First-principles data

Q: What does mBEEF give for NiCa2O4 (I4/mmm) (without spin polarization) (remark: doubtful: it includes the strain energy of another functional's geometry)?
A: The energy relative to the ferromagnetic start is 9.04 meV per Ni atom.

Task: estimate the LDA+U result for Ni2ZrSnO6 (R3) (no spin) (remark: doubtful: it includes the strain energy of another functional's geometry).
Answer: energy relative to the ferromagnetic start 2076 meV per Ni atom

Task: estimate the HISS result for ZnNiPt2 (I4/mmm) (↑↓↑↓ spin stacking of (110) planes) (remark: doubtful: it includes the strain energy of another functional's geometry).
Answer: energy relative to the ferromagnetic start 68.95 meV per Ni atom

Q: What does HSE06 give for Zn3Ni7 (C2/m) (without spin polarization) (remark: doubtful: it includes the strain energy of another functional's geometry)?
A: The energy relative to the ferromagnetic start is 157.8 meV per Ni atom.

Q: What does r²SCAN give for Ni5Si (Pmmn) (without spin polarization) (remark: doubtful: it includes the strain energy of another functional's geometry)?
A: The energy relative to the ferromagnetic start is 7.71 meV per Ni atom.

Q: What does HISS give for NiPt5 (P4/mmm) (without spin polarization) (remark: doubtful: it includes the strain energy of another functional's geometry)?
A: The energy relative to the ferromagnetic start is 1290 meV per Ni atom.

Task: estimate the WC result for NiPd2 (I4/mmm) (without spin polarization) (remark: doubtful: it includes the strain energy of another functional's geometry).
Answer: energy relative to the ferromagnetic start 114.1 meV per Ni atom

Q: What does r²SCAN give for GaNiF6 (R-3) (without spin polarization) (remark: doubtful: it includes the strain energy of another functional's geometry)?
A: The energy relative to the ferromagnetic start is 556.9 meV per Ni atom.